Ti4Ru2Fe4Ir2Zn3Ga in #42
functional: DFT-PBEsol
formation enthalpy: -0.39 eV per atom

P2Se3 (diphosphorus triselenide) in #14
functional: r²SCAN+D3(BJ)
formation enthalpy: -0.06 eV per atom

Mg4TiPt5 in #123
functional: DFT-r2SCAN
formation enthalpy: -0.92 eV per atom

CaZn3Ta4N4O8 in #111
functional: DFT (LDA)
remark: doubtful: it includes the strain energy of another functional's geometry
formation enthalpy: -1.92 eV per atom

Y3Au3Ag3In2Ga in Imm2
functional: WC
remark: doubtful: it includes the strain energy of another functional's geometry
formation enthalpy: -0.58 eV per atom

Rb2NiSb2 in Cmcm
functional: r²SCAN+rVV10
formation enthalpy: -0.42 eV per atom

LuLi2Ag3 in P-3m1
functional: DFT-PBEsol
formation enthalpy: -0.18 eV per atom

ScPt2Si in #63
functional: DFT-r2SCAN
formation enthalpy: -1.22 eV per atom

Hf4NbZn5 in #123
functional: DFT-PBEsol
formation enthalpy: -0.15 eV per atom

Cs4Li4Se3S in #8
functional: DFT-r2SCAN
formation enthalpy: -1.22 eV per atom

AlB3N4 in R3m
functional: DFT-HSE06
formation enthalpy: -1.09 eV per atom

Cu2HgGeTe4 in Pmn21
functional: DFT-r2SCAN
formation enthalpy: -0.14 eV per atom

Pd3AuBi2Sb6 in #148
functional: DFT (LDA)
remark: doubtful: it includes the strain energy of another functional's geometry
formation enthalpy: -0.26 eV per atom

Y2Cu2Ga in #15
functional: DFT-r2SCAN
formation enthalpy: -0.44 eV per atom

BaAgGa3 in I4mm
functional: PET-OMat-S (machine-learned potential)
formation enthalpy: -0.37 eV per atom

MnCo3Ni6 in #11
functional: PET-OMat-S (machine-learned potential)
formation enthalpy: -0.02 eV per atom

Co2AgCu4 in #160
functional: DFT-r2SCAN
formation enthalpy: 0.17 eV per atom

Mg2IrZn2 in #15
functional: PET-OMAD-S (machine-learned potential)
formation enthalpy: -0.26 eV per atom

HfU3N4 in #221
functional: DFT-HSE06
remark: doubtful
formation enthalpy: -1.58 eV per atom

Tl2TeCl4Br2 in #87
functional: DFT-r2SCAN
formation enthalpy: -0.92 eV per atom

YScTa2N4O2 in #8
functional: DFT (LDA)
remark: doubtful: it includes the strain energy of another functional's geometry
formation enthalpy: -2.45 eV per atom

GaScO3 in #161
functional: DFT-r2SCAN
formation enthalpy: -2.95 eV per atom

AlGa4Sb3Se3 in #25
functional: DFT-PBEsol
formation enthalpy: -0.27 eV per atom

CdHg4S2Se3 in Imm2
functional: PET-OMat-S+D3(BJ) (machine-learned potential)
formation enthalpy: -0.24 eV per atom